First-principles data

RbK₂YI₆ (R3̄) by rMS-RPBEl -> energy of formation -1.55 eV/atom
Ga₂Al₂B₃Sb₇ (I4̄m2) by PET-OMAD-S (machine-learned potential) -> energy of formation 0.22 eV/atom
Li₅Cd₄ (P3̄m1) by HSE (remark: doubtful: it includes the strain energy of another functional's geometry) -> energy of formation -0.24 eV/atom
AgAl7 (P4/mmm) by HSE -> energy of formation 0.02 eV/atom
ordered SnSe₀.₅Te₀.₅ (Pmmn) by SOGGA11 -> energy of formation -0.40 eV/atom
TiGaTa₂C₄ (P2/m) by r²SCAN -> energy of formation -0.32 eV/atom
ordered Ba₀.₅Sr₀.₅RhCoAs₂ (C222) by PET-OMat-S (machine-learned potential) -> energy of formation -0.67 eV/atom
ordered AlAs₀.₇₅Sb₀.₂₅ (P3m1) by r²SCAN -> energy of formation -0.50 eV/atom
RbK₂TeF (P4/mmm) by HSE -> energy of formation -1.80 eV/atom
Au₂CuAgIn₈ (I4/mmm) by HSE -> energy of formation -0.16 eV/atom
Cs4TeSeS4 (Cm) by GGA-PBEsol -> energy of formation -0.88 eV/atom
Si₄S₇O (P1) by LDA (remark: doubtful: it includes the strain energy of another functional's geometry) -> energy of formation -0.94 eV/atom
MoIr (Amm2) by HSE (remark: doubtful: it includes the strain energy of another functional's geometry) -> energy of formation -0.18 eV/atom
PtCd2 (Cmcm) by TM (remark: doubtful: it includes the strain energy of another functional's geometry) -> energy of formation -0.24 eV/atom
Sn₂Sb₂Te₃Se₂ (Cm) by MACE-MPA-0 (machine-learned potential) -> energy of formation -0.22 eV/atom
Li4NI (R-3m) by r²SCAN -> energy of formation -0.80 eV/atom